First-principles data

- W2Ta (P-3m1), (10-10) surface, 11.8 Å film: DFT-r2SCAN (remark: doubtful: it includes the strain energy of another functional's geometry) γ_surf 3.60 J/m²